When the reaction O-Zr(C5H5)(NMe2)2* + OH → O-Zr(C5H5)(NMe2)(OH)* + NMe2 (ligand's substitution by a radical; following O-H* + ZrCp(NMe2)3 → O-Zr(C5H5)(NMe2)2* + HNMe2; the grafted Zr is bonded to two O of the surface) on hydroxylated m-ZrO2(-111) (4.5 bridging OH nm⁻²) (surface cell area 1.33 nm²) is calculated with r2SCAN+rVV10 (remark: not checked against measurements), the E(separated products) − E(separated reactants) is -2.22 eV. We ran DD-PBE0 on r2SCAN geometries on In interstitial in a-La2Si2O7 (+1 charge state, Fermi level at the middle of the gap, averaged over supercells using the most stable site in each) (remark: not checked against measurements; a learned potential made the glass) and found that its incorporation energy relative to an isolated In atom is -1.69 eV. When gaseous MoCl4(OMe) (name: tetrachloro(methoxo)molybdenum) is calculated with binary-encounter-Bethe (BEB) theory on G0W0 levels//ωB97X-D3(BJ) (remark: not checked against measurements), the total electron-impact ionization cross section Q_ion(70 eV) is 23.5 Å², the total electron-impact ionization cross section Q_ion(100 eV) is 22.7 Å², the total electron-impact ionization cross section Q_ion(200 eV) is 17.8 Å², the total electron-impact ionization cross section Q_ion(500 eV) is 10.3 Å² and the total electron-impact ionization cross section Q_ion(1000 eV) is 6.23 Å². When an ordered monolayer of the amine C12H27N (R-NH2 → RNH2*, R = dodecyl) on bare RuO2(110) surface (3.4 molecules/nm², 2 per cell) is calculated with rev-vdW-DF2 (remark: not checked against measurements; r2SCAN+rVV10's magnetism here may be an artefact; without spin, though the layer may be magnetic), the reaction energy per molecule relative to the uncoated surface and gas-phase molecules (negative = favorable) is -2.82 eV and the energy change per unit area on reaction of the gas with the uncoated surface (negative if energy is released) is -9.6 eV/nm². We ran harmonic transition-state theory on optB88-vdW//rev-vdW-DF2 on the reaction Hf(N(CH3)2)3(Cp)* + H* → Hf(N(CH3)2)2(Cp)* + HN(CH3)2* on Hf/N-terminated HfN(100) (remark: the same calculation in rev-vdW-DF2 missed its lab check on barriers; a lower path, on which other bonds change too, may exist; only an estimate, as no saddle converged) and found that its base-10 logarithm of the per-site forward rate constant in s⁻¹ at 200 °C and unit coverages is -17.3, its base-10 logarithm of the per-site forward rate constant in s⁻¹ at 300 °C and unit coverages is -11.6, its base-10 logarithm of the per-site forward rate constant in s⁻¹ at 400 °C and unit coverages is -7.7 and its common logarithm of the rate constant of the back reaction in s⁻¹ per site, at 300 °C and unit coverages is -14.5. We ran ωB97M-V//r2SCAN+rVV10 on BCl3 adsorbed on fluorinated wurtzite ZnO(0001), with 5.6 bridging F per nm² (coverage 0.92 per nm², intact) (remark: not checked against measurements; the slab has an unscreened polarization field; a bond of the surface opens) and found that its adsorption energy (negative if bound) is -2.25 eV. We ran r2SCAN ΔSCF on the Lu_Hf-Cu_i associate in baddeleyite-type hafnium oxide (charge +2, atom: O with 1 Cu at 1.82 Å, 2 Hf at 2.18 Å and 1 Lu at 2.30 Å, 1.8 Å from the defect) (remark: such values missed their lab check) and found that its initial-state component of the oxygen 1s XPS chemical shift, referenced to the same crystallographic site in the defect-free host is 1.65 eV. When the La_Hf-H_i associate in HZO (Pc) (polar orthorhombic phase, Hf and Zr in alternate (001) planes, charge +1, spin 1/2, about C1 symmetry, nucleus: O with 1 O at 2.07 Å, 1 Hf at 2.09 Å, 1 Zr at 2.11 Å and 1 La at 2.31 Å, with the most spin) is calculated with r2SCAN on HSE06 geometries (remark: a lower, rearranged state exists), the ¹⁷O nuclear quadrupole coupling e²Qq/h is -7.89 MHz and the net unpaired spin inside the atomic Voronoi polyhedron is 0.483 electrons. We ran optB88-vdW//rev-vdW-DF2 on the reaction Ir(CH2CHCHCH2)(Cp)* → Ir(CH2CHCHCH2)* + (Cp)* on Ir(211) precovered with 5.5 H per nm² (1.82 nm² surface supercell) (remark: the same calculation in rev-vdW-DF2 missed its lab check on clean surfaces' barriers; the barrier may be far too high, as the path may not begin at the reactant's lowest pose; the clean surface was searched harder than the layer; DFT didn't follow the whole path; the clean surface's value is doubtful; it binds differently on the clean surface) and found that its change in transition-state energy from the clean surface, with both energies relative to the gas is 2.54 eV. We ran r2SCAN+rVV10 on parallel-stacked bilayer CaCl2 of CdI2 type with AbC–AbC layer sequence (stacking sequence read from the bottom up, capital letters denote anions) and found that its perpendicular distance between facing atomic planes of neighbouring layers is 2.969 Å, its interlayer shear frequency ω_S in the rigid-layer model is 20.1 1/cm and its interlayer breathing mode of rigid layers is 38.6 1/cm. When the reaction MgCl* + F* + SiCl4(g) → MgCl2* + SiFCl3(g) at a top Mg atom (originally bonded to 3 O and 3 F) on fluorinated MgO(111), with 13.1 F per nm² (surface unit cell of 1.22 nm²) is calculated with HSE06-D3(BJ)//r2SCAN+rVV10 (remark: not checked against measurements; a state may be metastable), the reaction energy of the ligand uptake step is 0.21 eV. We ran r2SCAN on r2SCAN+rVV10 geometries on a Pca2_1 ZrO2 (100) slab in vacuum (6 cation layers) (polar c direction, nothing adsorbed, each 51 Å² 1×2 cell with 1 O vacancy and 1 Mg in place of Zr, Mg in the second cation plane from the top) (remark: not checked against measurements) and found that its Mg substitution energy, rocksalt MgO consumed and monoclinic ZrO2 produced is 0.900 eV per Mg and its dopant-induced shift in the vacuum-level step ΔE_vac (dopant side minus far side) is 0.19 eV. When a Ga atom (bonded to 5 O; 3.82 Å from the defect) at an O vacancy holding one H (charge -1; as H on metal; the missing O was bonded to 1 In and 2 Ga; nearest metals Ga at 1.8 Å, In at 2.1 Å, Ga at 2.1 Å, Ga at 3.4 Å and Ga at 3.6 Å) in amorphous indium-gallium oxide (1:5 In:Ga) is calculated with r2SCAN meta-GGA (remark: not checked against measurements; a learned potential made the glass; metals trap two of the electrons, and in HSE06 such forms are almost never as stable as charge +1; without the cell's charged background, about 0.2 eV higher per unit of positive charge; with the core hole its sign may differ), the ΔE_B(Ga 1s, initial state) with respect to the pristine-film Ga average is -0.47 eV and the change in the atom's initial-state Ga 1s binding energy on introducing the defect is 0.01 eV. When a Si vacancy with added 3 H near the interface of SiO2 on 4H-SiC(11-20) (interface 1, 2.3 Å inside the 4H-SiC) is calculated with r2SCAN meta-GGA (remark: one site in one model; the defect moves or rebonds away from this site; a broken-symmetry spin state; not checked against measurements), the binding energy of 3 H relative to free atoms (positive = bound), in charge state 0 before and after is 11.28 eV. When the decomposition of *CH3CH to *CH3 and *CH over ScSi(010) terminated by both Sc and Si (lattice constants c < a < b) is calculated with rev-vdW-DF2 (remark: not checked against measurements), the ΔE of reaction with adsorbates at infinite separation is -0.44 eV. When a single Sb adatom on Al(110) is calculated with transition-state theory on r2SCAN+rVV10 (remark: this method missed its lab check on barriers; the prefactor is assumed, and may be tenfold off), the exchange frequency per pathway with a surface atom at 25 °C is 0.091 s⁻¹, the exchange frequency per pathway with a surface atom at 100 °C is 38 s⁻¹, the exchange frequency per pathway with a surface atom at 250 °C is 37000 s⁻¹ and the exchange frequency per pathway with a surface atom at 400 °C is 1.7e+06 s⁻¹.